DFT results

YScAu4 (P4/mmm)
functional: r2SCAN
unscreened Drude plasma frequency ħω_p: 4.45 eV
minimum Drude plasma frequency over polarization directions: 4.21 eV
lowest plasmon energy: 10.90 eV
total solar absorptance of an opaque surface: 49 %
visible light transmission (VLT) through a 10 nm film: 24 %
energy width ΔE of the hyperbolic window: 0.00 eV

BaPd2Sb2 (I4/mmm, No. 139)
functional: r2SCAN+rVV10
orbital-resolved DOS at EF for Ba 5d (eV⁻¹ per Ba atom): 0.33
orbital-resolved DOS at EF for Pd 4d (eV⁻¹ per Pd atom): 0.24
orbital-resolved DOS at EF for Sb 5s (eV⁻¹ per Sb atom): 0.047
orbital-resolved DOS at EF for Sb 5p (eV⁻¹ per Sb atom): 0.47

InUS4 (P2/m)
functional: r2SCAN+rVV10
ΔEf: -1.14 eV/atom

Ba2CaPuO6 (C2/m)
functional: r2SCAN
m* of holes at 19° from the normal to (001): 2.9 m₀
hole eff. mass (b direction): 5.6 m₀

RbLi2ScBr6 (R-3)
functional: r2SCAN + spin-orbit coupling
SOC-induced valence-band spin splitting: 0.00 meV
VB spin-splitting coefficient α: 0.00 eV Å
conduction-band spin splitting: 0.00 meV
spin-splitting parameter α of the conduction band: 0.00 eV Å

SrCuGa3 (I4mm)
functional: r2SCAN
imaginary part of the dielectric constant due to interband transitions at 3 eV: 12
imaginary part of the dielectric constant due to interband transitions at 5 eV: 5.3

LiSrLaF6 (P3, No. 143)
functional: r2SCAN
Li–F nearest-neighbor distance: 2.13 angstrom
La–F nearest-neighbor distance: 2.39 angstrom
Sr–F nearest-neighbor distance: 2.44 angstrom

VB3 (C2/m, No. 12)
functional: r2SCAN
volume-normalised absorption cross-section of a small spherical particle in water over 400–700 nm: 11 μm²/μm³
volume-normalised absorption cross-section of a small spherical particle in water over 700–1350 nm: 4.1 μm²/μm³